Calculated properties

SiO2 on polar 4H-SiC surfaces, C atom (bonded to 3 Si at 1.79 to 1.80 Å; 2.4 Å from the defect's centre; 1.0 Å into the 4H-SiC from the interface at the Si face (0001) of 4H-SiC) at a Si vacancy with added 2 H (charge -1; spin moment 1 μB; 3.4 Å into the 4H-SiC from the interface at the Si face (0001) of 4H-SiC) in a stack
functional: HSE06
remark: one small model of the interface
q_IAO(C) in the ground state: -1.22 e